We ran PBEsol on Al3NP2 (Imm2) (remark: doubtful: the gap is so narrow that the bands may be inverted) and found that its hole mass (harmonic mean over directions) is 0.498 m_e.